Within DFT-r2SCAN, β-magnesium silicide (-2% biaxial strain in the (111) plane) is found to have a unit-cell edge length a of 6.261 Å, a volumetric mass density of 2.076 g/cm³, an average nearest-neighbor distance ⟨dNN⟩ of 2.697 Å, a minimum first-shell coordination distance d_min of Si of 2.697 Å, a maximum first-shell bond length around silicon of 2.755 Å and an out-of-plane strain ε⊥ for the (111) orientation of 0.828 %. As measured, unstrained Mg2Si (Fm-3m) has a = 6.338 Å (300 K). As measured, unstrained Mg2Si (antifluorite, Fm-3m) has a density of 2 g/cm³.

Within DFT-r2SCAN, Mg2CdZnO4 (P4mm) (-4.5% biaxial strain in the (001) plane) is found to have a unit-cell edge length a of 2.966 Å, a unit-cell edge length c of 9.784 Å, a volumetric mass density of 5.603 g/cm³, an average nearest-neighbor distance ⟨dNN⟩ of 2.043 Å, a minimum first-shell coordination distance d_min of Mg of 1.985 Å and a maximum first-shell bond length around magnesium of 2.482 Å.

Within DFT-r2SCAN, tetragonal Zr2Au3 (P4/nmm, no. 129) is found to have a unit-cell edge length a of 3.564 Å, a unit-cell edge length c of 15.13 Å, a volumetric mass density of 13.37 g/cm³ and an average nearest-neighbor distance ⟨dNN⟩ of 2.899 Å.

Within DFT-r2SCAN, tetragonal Nb5Mo3 (P4/mmm, no. 123) is found to have a unit-cell edge length a of 3.232 Å, a unit-cell edge length c of 13.01 Å, a volumetric mass density of 9.193 g/cm³, an average nearest-neighbor distance ⟨dNN⟩ of 2.773 Å, a minimum first-shell coordination distance d_min of Mo of 2.762 Å and a maximum first-shell bond length around molybdenum of 2.803 Å.

Within DFT-r2SCAN, tetragonal Sr2CuZnO4 (P4/mmm, no. 123) is found to have a unit-cell edge length a of 3.776 Å, a unit-cell edge length c of 8.889 Å, a volumetric mass density of 4.822 g/cm³, an average nearest-neighbor distance ⟨dNN⟩ of 2.004 Å, a minimum first-shell coordination distance d_min of Zn of 1.752 Å and a maximum first-shell bond length around zinc of 1.752 Å.

Within DFT-r2SCAN, Sc4PAsSb2 (P2/m) is found to have a unit-cell edge length a of 6.841 Å, a cell parameter along the b axis of 3.954 Å, a unit-cell edge length c of 6.998 Å, a volumetric mass density of 4.912 g/cm³, an average nearest-neighbor distance ⟨dNN⟩ of 2.764 Å and a β angle of the conventional unit cell of 109.0 deg.

YCd (R-3m) was studied in DFT-r2SCAN, where its unit-cell edge length a equals 5.283 Å, its unit-cell edge length c equals 6.472 Å, its volumetric mass density equals 6.412 g/cm³, its average nearest-neighbor distance ⟨dNN⟩ equals 3.235 Å and its mean Y–neighbor distance (8 nearest neighbors) equals 3.235 Å.

Within rVV10, triclinic HfZrSSe3 (P1, no. 1) is found to have a unit-cell edge length a of 3.777 Å, a cell parameter along the b axis of 6.538 Å, a unit-cell edge length c of 7.196 Å, a volumetric mass density of 5.912 g/cm³, an average nearest-neighbor distance ⟨dNN⟩ of 2.638 Å and a mean Hf–neighbor distance (6 nearest neighbors) of 2.680 Å.

rhombohedral BeCd2ZnTe4 (R3m, no. 160) (+3% biaxial strain in the (0001) plane) was studied in DFT-HSE06, where its unit-cell edge length a equals 4.523 Å, its unit-cell edge length c equals 42.85 Å, its volumetric mass density equals 5.313 g/cm³, its average nearest-neighbor distance ⟨dNN⟩ equals 2.648 Å, its minimum first-shell coordination distance d_min of Be equals 2.414 Å and its maximum first-shell bond length around beryllium equals 2.695 Å.

orthorhombic tantalum pentoxide (Ta2O5) (Pmmn, no. 59) (+2% uniaxial strain along [001]) was studied in DFT-r2SCAN, where its unit-cell edge length a equals 3.829 Å, its cell parameter along the b axis equals 12.93 Å, its unit-cell edge length c equals 3.954 Å, its volumetric mass density equals 7.496 g/cm³, its average nearest-neighbor distance ⟨dNN⟩ equals 1.882 Å and its maximum first-shell bond length around oxygen equals 2.191 Å. In the lab, unstrained Ta2O5 (phase not stated) shows a density of 8.02 g/cm³.

Within DFT-r2SCAN, tetragonal Mg6ZnO7 (I4/mmm, no. 139) (+0.8% biaxial strain in the (110) plane) is found to have a unit-cell edge length a of 2.980 Å, a unit-cell edge length c of 29.69 Å, a volumetric mass density of 4.072 g/cm³, an average nearest-neighbor distance ⟨dNN⟩ of 2.093 Å, a minimum first-shell coordination distance d_min of Zn of 2.093 Å and a maximum first-shell bond length around zinc of 2.155 Å.

Within DFT-PBEsol, orthorhombic Sc2AlN3 (Immm, no. 71) (at 10 GPa) is found to have a unit-cell edge length a of 3.021 Å, a cell parameter along the b axis of 4.352 Å, a unit-cell edge length c of 9.038 Å, a volumetric mass density of 4.441 g/cm³, an average nearest-neighbor distance ⟨dNN⟩ of 2.099 Å and a minimum first-shell coordination distance d_min of N of 2.063 Å.

Within DFT-r2SCAN, orthorhombic InAlAsSb (Pmm2, no. 25) (at 2 GPa) is found to have a unit-cell edge length a of 4.259 Å, a cell parameter along the b axis of 4.307 Å, a unit-cell edge length c of 6.066 Å, a volumetric mass density of 5.052 g/cm³, an average nearest-neighbor distance ⟨dNN⟩ of 2.561 Å and a minimum first-shell coordination distance d_min of Al of 2.490 Å.

Within DFT-r2SCAN, hexagonal YPdP (P6_3/mmc, no. 194) (+2% biaxial strain in the (0001) plane) is found to have a unit-cell edge length a of 4.229 Å, a unit-cell edge length c of 7.426 Å, a volumetric mass density of 6.533 g/cm³, an average nearest-neighbor distance ⟨dNN⟩ of 2.650 Å, a minimum first-shell coordination distance d_min of Pd of 2.442 Å and a maximum first-shell bond length around palladium of 2.442 Å.

Within r²SCAN+D3(BJ), monoclinic GaCl2Br (C2/m, no. 12) (at 4.5 GPa) is found to have a unit-cell edge length a of 11.12 Å, a cell parameter along the b axis of 6.402 Å, a unit-cell edge length c of 6.658 Å, a volumetric mass density of 3.751 g/cm³, an average nearest-neighbor distance ⟨dNN⟩ of 2.179 Å and a minimum first-shell coordination distance d_min of Br of 2.251 Å.

Within DFT-HSE06, monoclinic BaSrMo2O8 (Pm, no. 6) (-1.6% biaxial strain in the (100) plane) is found to have a unit-cell edge length a of 4.707 Å, a cell parameter along the b axis of 5.762 Å, a unit-cell edge length c of 7.376 Å, a volumetric mass density of 4.543 g/cm³, an average nearest-neighbor distance ⟨dNN⟩ of 1.877 Å and a minimum first-shell coordination distance d_min of Mo of 1.736 Å.